Computed values

PET-OMat-S (machine-learned potential) predicts that Ir2Si in P-62m has a formation energy per atom of -0.34 eV/atom.

DFT-PBEsol gives Li4OBr2 in I4/mmm a formation energy per atom of -1.77 eV/atom.

optB86b-vdW gives Sc2Co3Ir in R-3m (remark: doubtful: it includes the strain energy of another functional's geometry) a formation energy per atom of -0.54 eV/atom.

DFT-PBEsol gives NaBaTeF in P4/nmm a formation energy per atom of -2.25 eV/atom.

vdW-DF3-opt2 gives GeSi8C in R3m a formation energy per atom of 0.19 eV/atom.

RPA@r²SCAN predicts that Sr2SeH2 in P-3m1 has a formation energy per atom of -1.30 eV/atom.

DFT (LDA) predicts that Li2Ba2BiAs in P-6m2 has a formation energy per atom of -0.94 eV/atom.

DFT-PBEsol predicts that LiTiRhSn in F-43m has a formation energy per atom of -0.70 eV/atom.

rev-vdW-DF2 gives Sb2OSSe in C2/m (remark: doubtful: it includes the strain energy of another functional's geometry) a formation energy per atom of -0.70 eV/atom.

vdW-DF3-opt1 gives Ag4TeSe in P4mm a formation energy per atom of 0.03 eV/atom.

DFT-PBEsol predicts that CuHg2AlSe2S2 in Fmm2 has a formation energy per atom of -0.44 eV/atom.

hybrid DFT (HSE06) gives TiHfCAs in P-6m2 a formation energy per atom of -1.04 eV/atom.